Computed values

formula, case, functional, remark, result
gas-phase dissociative ionization e⁻ + TeHMe → TeH + CH3⁺ + 2 e⁻, -, ωB97M-V//ωB97X-D3(BJ), not checked against measurements, thermochemical threshold Eth(0 K) 11.92 eV
"H₃PO₄-assisted Si(NH₂)₃-N(SiH₃)₂ + H2O reaction (aqueous Si–N cleavage, silicon nitride cluster model)", "plus 3 explicit H2O, etchant conc. 1 M, proceeding associatively", ωB97M-V/SMD//B3LYP-D4, this method missed its lab check, electronic energy of the post-reaction complex with respect to the separated reactants -175.0 kJ mol⁻¹
"methylated amorphous SiO2 (a model of SiOCH), with 2.8 Si-CH3 and 1.4 OH per nm²", "reaction O-H* + SiH3Cl → O-SiH2Cl* + H2, 1.45 nm² cell", rev-vdW-DF2//r2SCAN+rVV10, r2SCAN+rVV10 missed its lab check on barriers; one patch of a glass that a learned potential made; the slab may have a lower form, barrier height measured from the adsorbed state 1.52 eV; ETS relative to the separated reactants 1.10 eV
dissociation of MoO(OH)Br₂* into MoO₂Br₂* and H* on Si-terminated hexagonal MoSi₂(101̄1), -, rev-vdW-DF2, this method puts whole depositions too far uphill, "energy change of the surface reaction, each species adsorbed on its own -0.70 eV"